DFT results

Crystal	Symmetry	System	Method	Result
MnFePdNi	P3m1	-	DFT (PBEsol)	formation energy 0.07 eV per atom
GeZr2TiO8	P-4m2	-	DFT (PBE)	density 5.440 g/cm³; mean distance to the nearest neighbour 1.977 Å; lattice constant a 3.495 Å; lattice constant c 10.77 Å; mean distance from the Ge site to its 4 nearest neighbours 1.949 Å
SnGeO4	-	two-dimensional crystal	DFT (PBE)	mean in-plane Young's modulus of the sheet 132.1 N/m
HfK2F6	Fm-3m	-	DFT-LDA	volume 15.1 Å³ per atom